DFT results

We ran r²SCAN+rVV10 on the reaction O-H* + Mo(PhEt)2 → O-Mo(PhEt)(PhEt·H)* (Mo(PhEt)2 = bis(ethylbenzene)molybdenum) at a full inhibitor layer of acetylacetone (enol) (bound by Hacac + OH* → C5H7O2* + H2O; 3.6 per nm²), less one molecule per cell, on a-Al₂O₃ with an OH site density of 7.2 sites/nm² (supercell area of 1.11 nm²) (remark: not checked against measurements; a lower path may exist; an unconfirmed saddle; crowded by its periodic images; one patch of a glass that a learned potential made; the slab has a lower form) and found that its energy barrier with respect to the adsorbed state is 3.18 eV.

We ran PBEsol on HSE06 geometries on B_Si–Vac_N in sinoite (disilicon dinitride oxide) (charge -1, spin 1/2, about C1 symmetry, nucleus: Si with 1 O at 1.64 Å and 3 N at 1.71 to 1.75 Å, 4.84 Å from the atom with the most spin) (remark: this charge is never the stable one) and found that its ∫(ρ↑ − ρ↓) dV over the atom's Voronoi cell is 0.013 electrons.

We ran harmonic transition-state theory on r²SCAN+rVV10//rev-vdW-DF2 on the reaction (Cp)* → cyclo[CCHCHCHCH]* + H* on Ni/Si-terminated NiSi(010) (axes b < a < c) (remark: the same calculation in rev-vdW-DF2 missed its lab check on barriers; a much lower path may exist) and found that its log10 of the forward rate coefficient in s⁻¹ at 200 °C is -2.5, its log10 of the forward rate coefficient in s⁻¹ at 300 °C is 0.5, its log10 of the forward rate coefficient in s⁻¹ at 400 °C is 2.6 and its log₁₀(k_−1/s⁻¹), reverse step, per site with θ = 1 for each reacting adsorbate, T = 300 °C is 1.1.

We ran HSE06 ΔSCF on r²SCAN+rVV10 geometries on a C atom (in C2H6Al; bonded to 3 H and Al; one of 2 alike) of the adsorbed product of the step O-H* + AlMe3 → O-AlMe2* + CH4 on InGaZnO₄ (amorphous, 6.9 surface OH per nm²) (adsorbate coverage of 0.86 per nm²) (remark: its lab check passed, but had no case like this; one small patch, and a learned potential made the glass; the surface is metastable, as it has a lower form; the product may have lower forms) and found that its BE(C 1s) relative to E_vac of the surface prior to adsorption (single-line experimental calibration) is 287.85 eV.

When the reaction [C2H5O]* + Hf(NEtMe)4 → NEtMe* + [C2H5O]Hf(NEtMe)3 (Hf(NEtMe)4 = tetrakis(ethylmethylamido)hafnium) at a full inhibitor layer of ethanol (bound by EtOH → C2H5O* + ½ H2; 5.7 per nm²) on bare (0001) face of ruthenium (A = 1.57 nm², P = 10 Pa) is calculated with transition-state theory on r²SCAN+rVV10 (remark: not checked against measurements; an unconfirmed saddle; with estimated vibrations), the log10 of the attempt frequency for reaction from the adsorbed state in s⁻¹ at 250 °C is 9.7 and the lg(k/s⁻¹) for the reaction starting from the adsorbed state, 250 °C is -9.6.

We ran HSE06 on r²SCAN+rVV10 geometries on a 2 QL α-In₂Se₃ film (AbBcA BaCcB from bottom to top, four-coordinate sides on the outside) (under -2% biaxial strain, stacking listed bottom to top, anions in uppercase) (remark: not checked against measurements; a layer's own planes slip at some shifts, so it may keep its form only by symmetry) and found that its top of the valence band at 0.26 of the distance from Γ to M referred to the vacuum level above is -5.334 eV, its layer 1 contribution to the VBM (layers counted from the bottom) is 54 %, its layer 2 contribution to the VBM (layers counted from the bottom) is 46 %, its conduction band minimum at Γ relative to the top vacuum level is -3.917 eV, its layer-projected weight of the conduction band minimum (CBM) on layer 1 from the bottom is 49 % and its layer-projected weight of the conduction band minimum (CBM) on layer 2 from the bottom is 51 %.

When the gas-phase oxidative addition CuCl + H2O → CuH(OH)Cl is calculated with transition-state theory with Eckart tunneling on ωB97M-V//ωB97X-D3(BJ) (remark: this method missed its lab check on rates; needs a change of spin, so may be far slower; may be far slower at low pressure; a path in another spin may be far faster), the common logarithm of the limiting high-pressure second-order rate constant in cm³/(molecule·s) at 100 °C via the triplet pathway is -52.7, the common logarithm of the limiting high-pressure second-order rate constant in cm³/(molecule·s) at 200 °C via the triplet pathway is -44.1, the common logarithm of the limiting high-pressure second-order rate constant in cm³/(molecule·s) at 300 °C via the triplet pathway is -38.3 and the common logarithm of the limiting high-pressure second-order rate constant in cm³/(molecule·s) at 400 °C via the triplet pathway is -34.3.

We ran RPBE//rev-vdW-DF2 on the reaction AlH2(Cp)* → AlH(Cp)* + H* on Al/Ni-terminated NiAl(110) (remark: no saddle, as the path falls straight to the products) and found that its peak energy of the proposed reaction pathway with respect to the adsorbed reactant is 0.13 eV and its energy of the highest point on the proposed path relative to the gas-phase reactant is -1.16 eV.

When adsorbed O₃ on bare Rh(111) (molecular adsorption, coverage 1.01 nm⁻²) is calculated with rev-vdW-DF2 (remark: the same calculation in r2SCAN+rVV10 missed its lab check; at best metastable, as a reacted form is lower in r2SCAN+rVV10), the E_ad (negative values indicate attraction to the surface) is -2.73 eV.

When the protolytic equilibrium [PO(OH)₃] ⇌ [PO₂(OH)₂]⁻ + H⁺ in aqueous medium is calculated with ωB97M-V/SMD//B3LYP-D4 with no outer waters and a literature proton hydration energy (remark: this method missed its lab check; the method's mean absolute error on like measurements is 4.1 log units), the ionisation constant pKa at 25 °C is -0.6 and the standard molar Gibbs energy of reaction at 25 °C is -3.3 kJ mol⁻¹.

We ran transition-state theory on r²SCAN+rVV10 on the reaction O-H* + MoCp2H2 → O-MoH(C5H5)2* + H2 (MoCp2H2 = bis(cyclopentadienyl)dihydridomolybdenum) on a-TiO₂ with an OH site density of 4.1 sites/nm² (A = 1.46 nm², P = 10 Pa) (remark: not checked against measurements; one patch of a glass that a learned potential made) and found that its log10(ν_des / s⁻¹) of the gaseous product at 250 °C is 12.3 and its log10 of the desorption rate constant of the gaseous product in s⁻¹ at 250 °C is 12.7.

When gaseous AlBrI (name: bromoiodoaluminium) is calculated with ωB97X-D3(BJ), the harmonic frequency 1 of 3 (lowest to highest) is 84 cm-1, the harmonic frequency 2 of 3 (lowest to highest) is 327 cm-1 and the harmonic frequency 3 of 3 (lowest to highest) is 456 cm-1.

When SH adsorbate on the (101) surface of α-cristobalite SiO₂ with a single silanol coverage of 4.9 per nm² (molecular adsorption, coverage 0.61 nm⁻²) is calculated with RPBE-D3//r²SCAN+rVV10 (remark: the same calculation in r2SCAN+rVV10 missed its lab check), the E_ad (negative values indicate attraction to the surface) is -0.33 eV.

We ran rev-vdW-DF2 on a pseudomorphic Mo overlayer on Mg(0001) (remark: the same calculation in r2SCAN+rVV10 missed its lab check on wetting) and found that its differential formation energy per atom of monolayer 1, unstrained bulk metal reference (wetting if negative) is 2.68 eV, its differential formation energy per atom of monolayer 2 (reference: unstrained bulk metal) is -0.73 eV, its differential formation energy per atom of monolayer 3 (reference: unstrained bulk metal) is 1.01 eV, its excess surface energy of the monolayer-covered substrate over the bare substrate, bulk-metal reference is 4.87 J/m^2, its E_b(1 ML) = (E_slab + N E_atom − E_ML/slab)/N is 4.08 eV and its energy cost per atom of placing the first monolayer in the second layer, with the substrate's top layer above it is -1.01 eV.

When a surface Hf atom (bonded to 6 O, and to F of the adsorbate; 1.1 Å below the adsorbate-free surface's top heavy atom; one of 2 alike) beside intact adsorbed MoF6 on bare (1̄11) surface of monoclinic HfO₂ (adsorbate coverage of 0.76 per nm²) is calculated with r²SCAN ΔSCF on r²SCAN+rVV10 geometries (remark: its lab check passed, but had no case like this; its calibration, in a metal, may not carry over; at best metastable, as a reacted form is lower; less sure for a transition metal in a compound), the BE(Hf 4f7/2) relative to E_vac of the surface prior to adsorption (single-line experimental calibration) is 21.82 eV.

When a Ga atom (neighbours O at 1.84, 1.90 and 1.91 Å; nearest metal Ga at 2.82 Å; 1.92 Å from the defect) with the most spin in its sphere at an O vacancy holding one H (charge 0; as H on metal; the missing O was bonded to 3 Ga; nearest metals Ga at 1.7 Å, Ga at 1.9 Å, Ga at 2.2 Å, Zn at 3.1 Å and Ga at 3.1 Å) in amorphous Ga-Zn oxide (Ga:Zn = 2:1) is calculated with HSE06 on r²SCAN geometries (remark: a learned potential made the glass; this form is never the stable one in HSE06), the spin-up minus spin-down s-electron count in the atomic PAW sphere is 0.127 electrons, the p component of the local spin magnetization in the PAW sphere is 0.107 electrons and the d spin density integrated over the atom's PAW sphere is 0.009 electrons.

When the dissociative (e,2e) reaction of gas-phase IBr leading to Br⁺ and atomic I is calculated with PBE0-D3(BJ)//ωB97X-D3(BJ) (remark: not checked against measurements), the thermochemical threshold E_th(0 K) is 13.55 eV.

We ran TASK on r²SCAN geometries on the R3m phase of InGaZnO₄ with titanium impurities occupying 6.25% of the zinc lattice sites (7.7×10²⁰ per cm³) (ordered uncharged dopants in a crystal with separate gallium and zinc layers, r2SCAN-optimized lattice of the undoped material, spin-orbit effects ignored) (remark: not checked against measurements) and found that its ε_F − ε_c for rigid undoped-host bands at matched electron concentration is 1.326 eV and its N(E_F) of the undoped host with rigid bands filled to the same electron concentration is 2.2e+21 per eV per cm³.

When Al/F co-substituted polar orthorhombic ZrO₂, Al at 12.5% of the cation sublattice and F at 6.25% of the anion sublattice (zero stress, single Zr₂₈Al₄O₆₀F₄ SQS, homogeneous polarization switching via the tetragonal phase) is calculated with r²SCAN+rVV10 (remark: the polar phase is strongly distorted; a more distorted form of the stress-free polar phase is lower), the transition-state volume per cation is 33.80 Å^3 and the computed energy gap (at the transition state) is 4.54 eV.

We ran r²SCAN + transition-state theory on H interstitial in an amorphous Ga-Zn mixed oxide (Ga:Zn = 5:1 by moles of metal) (174-atom model no. 6) (remark: a learned potential made the glass; the activation energy is too high, to judge by measurements) and found that its E_a of defect diffusion in charge state +1, 100–400 °C is 1.74 eV and its log10 of the diffusion pre-exponential factor D_0 in cm²/s, charge state +1, 100 to 400 °C is -0.3.

We ran GGA-PBEsol on the band of the Si-P stretch of PH2 bonded to Si (mixed with the motion of the slab's own bonds; one mode per cell) at the reacting site after the step PH3(g) → PH2* + H* (at the two atoms of one dimer (bare Si and bare Ge)) on clean (2 × 1) Si(001) surface (simulation cell of 2.4 nm²) (remark: not checked against measurements; the product may have lower forms; rough, from few k-points) and found that its I_IR per cell (in-plane, x + y) is 17 km/mol.

We ran HSE06 on r²SCAN geometries on an O atom (bonded to 1 In and 2 Zn; to 1 In and 3 Zn without the defect; 3.48 Å from the defect) at an O vacancy holding two H (charge +2; as one H on metal and a hydroxyl; the missing O was bonded to 1 In, 1 Ga and 2 Zn; nearest metals Ga at 1.9 Å, Zn at 2.0 Å, Zn at 2.2 Å, In at 3.1 Å and Ga at 3.5 Å) in a-InGaZnO (In:Ga:Zn = 1:3:6) (remark: such values missed their lab check; a learned potential made the glass; the sign means little, as η is near 1) and found that its oxygen-17 quadrupolar coupling C_Q is -5.01 MHz.

We ran PBEsol + Boltzmann transport with electron-phonon scattering on tetragonal Hg₂Mg [No. 139] (remark: the same calculation in r2SCAN missed its lab check) and found that its electrical resistivity due to phonon scattering at 295 K, current along a is 10.6 μΩ-cm, its electron-phonon resistivity at 295 K along [001] is 17.6 μΩ-cm, its 295 K lattice-scattering resistivity ρ_ph (harmonic mean over the three principal axes) is 12.2 μΩ-cm and its electron mean free path at 295 K, ρλ/ρ_ph is 10.5 nm.

When a Zn atom (bonded to 4 O; 3.63 Å from the defect) at interstitial H (charge -1; as H on metal; nearest metals Zn at 1.7 Å, In at 1.9 Å, Zn at 2.6 Å, Zn at 2.8 Å and Zn at 3.2 Å) in amorphous In-Zn oxide (In:Zn = 1:3) is calculated with LAK on r²SCAN geometries (remark: such values missed their lab check; a learned potential made the glass; usually not the lowest form at this charge), the ⁶⁷Zn quadrupolar coupling constant C_Q is -27.0 MHz.

We ran transition-state theory on HSE06-D3(BJ)//r²SCAN+rVV10 on the reaction In (adatom) + Al (top layer) → In (top layer) + Al (adatom) (an adatom's exchange into the top layer) on bare AlN(112̄0) (surface supercell of 1.07 nm²) (remark: not checked against measurements) and found that its log10 of the rate constant in s⁻¹ from an intermediate at 1100 °C is 0.5, its log10 of the rate constant in s⁻¹ from an intermediate at 1350 °C is 2.4 and its log10 of the rate constant in s⁻¹ from an intermediate at 1600 °C is 3.8.

When an isolated neutral Ni–Xe atom pair (lowest state found, E(AB) − E(A) − E(B)) is calculated with scalar-relativistic MP2 (remark: not checked against measurements; less sure, as one determinant describes the pair poorly), the V(r = 2.8 Å) is -0.090 eV.

We ran scalar-relativistic CCSD(T) on an isolated neutral Sr–I atom pair (vs. E_cm, classical scattering on the repulsive part of V(r), lowest state found) (remark: not checked against measurements) and found that its transport cross-section σ_tr at E = 100 eV is 6.01 Å², its transport cross-section σ_tr at E = 300 eV is 3.57 Å², its transport cross-section σ_tr at E = 1000 eV is 1.90 Å² and its transport cross-section σ_tr at E = 3000 eV is 1.00 Å².

We ran rev-vdW-DF2 on the surface step TiCl₄* + SiH₃* → TiCl₃* + SiH₃Cl* on the silicon-terminated (111) face of C54 TiSi₂ (remark: this method puts whole depositions too far uphill; a pose with a barely broken bond is lower) and found that its ΔE_r (each adsorbed species calculated separately) is 0.31 eV.

We ran ωB97M-V/SMD//B3LYP-D4 on the third transition state in the aqueous cleavage of the Si-N bond of Si(NH2)2-NH in the ring Si(NH2)2NH(SiH2NH)3 (a cluster model of silicon nitride) by HF (3 further explicit waters, etchant at 1 mol/L, associative path; at this point: H transfer) and found that its Wiberg bond index of the Si–N bond to the leaving group is 0.50, its IAO charge on the central Si atom is 1.75 e and its IAO-derived partial atomic charge on the N being displaced is -0.96 e.

When the reaction C6H9* + H2 → hexyne + H* at a full inhibitor layer of 3-hexyne (bound by hexyne → C6H9* + ½ H2; 3.4 per nm²) on bare (110) face of tungsten (supercell area of 1.48 nm²) is calculated with r²SCAN+rVV10 (remark: this method missed its lab check on layers' densities and losses), the energy change of reaction from isolated reactants to adsorbed products is -1.29 eV, the energy of the separated products relative to the separated reactants is 2.86 eV and the E_des of the gaseous product is 4.16 eV.

We ran ωB97M-V//ωB97X-D3(BJ) on the gas-phase dissociation Si(nPr)(OMe)2⁺ → Si(nPr)(OMe) + OCH3⁺ (rearranged) (remark: not checked against measurements) and found that its reaction energy for dissociation at 0 K is 4.73 eV.

We ran rev-vdW-DF2 on tBuNH2 adsorbed on bare TiN(100) (molecular adsorption, coverage 0.86 nm⁻²) and found that its d_min(N_ads-Ti_surf) is 2.33 Å.